Simulation summary

When Fe incorporated on the Co sublattice (Fe_Co) in cubic CoPt₃ (Pm-3m) (site fraction 1/8) is calculated with PBEsol, the energy of substitution is -0.45 eV.